[LDA on r²SCAN+rVV10 geometries] freestanding polar orthorhombic (Pmn2_1) HfO2 (011) slab with 8 cation layers, 3.4 × 5.1 × 3.8 Å cell setting, bare surfaces identified by the as-cleaved polarization direction (remark: not checked against measurements; the film left that phase as it relaxed, and what it became depends on the search; the phase may yet survive in DFT; a lower form may have been missed): slab energy in excess of the bulk crystal divided by the total area of both surfaces = 0.964 J/m2, ΔE vs. bulk monoclinic (P21/c) = 264.4 meV per cation, vacuum level on the side the polarization points toward minus that on the opposite side = 0.00 eV